DFT results

When VAu3S3Se in R3m, #160 is calculated with vdW-DF3-opt1, the theoretical smallest valence-to-conduction band gap at the same k-point is 0.806 eV.
We ran LDA on K2S in Fm-3m, #225 and found that its theoretical smallest valence-to-conduction band gap at the same k-point is 2.395 eV.
When GaInO3 in R3c, #161 ((0001)-plane biaxial strain: -0.75%) is calculated with HSE, the theoretical smallest valence-to-conduction band gap at the same k-point is 3.571 eV. Measurements on unstrained GaInO3 (β-Ga2O3 type, C2/m) find a band gap of 3.3 eV (approximate).
When WZnO4 in I41/a, #88 is calculated with r2SCAN+rVV10 (remark: doubtful: it relaxed to a cell whose proportions differ from the given one's by over 8%), the theoretical smallest valence-to-conduction band gap at the same k-point is 2.558 eV.
When RbAsS2 in Cc, #9 ((010)-plane biaxial strain: -1%) is calculated with M06-SX, the theoretical smallest valence-to-conduction band gap at the same k-point is 3.090 eV.
When NaClF in I4/mmm, #139 is calculated with TPSS, the theoretical smallest valence-to-conduction band gap at the same k-point is 2.430 eV.
We ran HSE on SnAg2CaSe4 in I-4, #82 and found that its theoretical smallest valence-to-conduction band gap at the same k-point is 1.467 eV.
We ran HSE06+D3(BJ) on Te4AsP3Se2 in Cm, #8 and found that its theoretical smallest valence-to-conduction band gap at the same k-point is 0.742 eV.
When ZnCd2Te3 in P3m1, #156 ((0001)-plane biaxial strain: +1%) is calculated with B3LYP, the theoretical smallest valence-to-conduction band gap at the same k-point is 1.707 eV.
We ran HSE on Cd2Pb2S3Te in Cm, #8 ([010] axis strained uniaxially by +1.6%) and found that its theoretical smallest valence-to-conduction band gap at the same k-point is 1.755 eV, its energy relative to the unstrained structure is 1.552 meV atom⁻¹ and its uniaxial stress σ (positive in tension) is 1.131 GPa.
When In2CdGeO6 in R-3, #148 (constrained to the CdIn2SiO6 lattice) is calculated with TM, the theoretical smallest valence-to-conduction band gap at the same k-point is 1.302 eV.
When In3AlN4 in R3m is calculated with optB88-vdW (remark: doubtful: the gap is so narrow that the bands may be crossed or inverted), the theoretical smallest valence-to-conduction band gap at the same k-point is 0.015 eV.
When Cs2KRbAu4Se4 in Imm2 (+2% uniaxial strain along [100]) is calculated with r²SCAN, the theoretical smallest valence-to-conduction band gap at the same k-point is 2.333 eV.
We ran DD-PBE0 on Cd4Ba2P2SbAs in I4mm, #107 and found that its theoretical smallest valence-to-conduction band gap at the same k-point is 0.790 eV.
When Sc4ZnP4S in R3m, #160 is calculated with HSE, the theoretical smallest valence-to-conduction band gap at the same k-point is 2.117 eV.
We ran HSE on GaSiIO6 in P312, #149 and found that its theoretical smallest valence-to-conduction band gap at the same k-point is 2.570 eV.
We ran HSE on Sc4Pb3O9 in R-3, #148 (constrained to the Ba3Sc4O9 lattice) and found that its theoretical smallest valence-to-conduction band gap at the same k-point is 3.428 eV.
When Al2GaNP2 in P3m1, #156 ((0001)-plane biaxial strain: +0.5%) is calculated with HSE (remark: doubtful: the cell may not be fully relaxed), the theoretical smallest valence-to-conduction band gap at the same k-point is 0.885 eV.
We ran GW (G₀W₀@PBE) on SnSr4Te5 in I4/mmm, #139 ([001] axis strained uniaxially by -1.5%) and found that its theoretical smallest valence-to-conduction band gap at the same k-point is 1.230 eV.
We ran r2SCAN0 on ZnHg2Cd2Se5 in R3m, #160 (under biaxial strain of +2.4% in the (10-10) plane, other dimensions fixed) (remark: doubtful: the step to a band edge, which was taken from another method's bands, may not hold here) and found that its theoretical smallest valence-to-conduction band gap at the same k-point is 1.295 eV.
When SnMgAs2 in Pna21, #33 is calculated with r2SCAN+D3(BJ), the theoretical smallest valence-to-conduction band gap at the same k-point is 1.147 eV.
We ran r2SCAN0 on Ga3BAs4 in P-4m2, #115 and found that its theoretical smallest valence-to-conduction band gap at the same k-point is 2.090 eV.
When Ba2MgB2O6 in C2/m is calculated with PBEsol+D3(BJ), the theoretical smallest valence-to-conduction band gap at the same k-point is 4.840 eV.
We ran LDA on S in Cmme (remark: doubtful: it relaxed to a cell whose proportions differ from the given one's by over 8%) and found that its theoretical smallest valence-to-conduction band gap at the same k-point is 0.812 eV.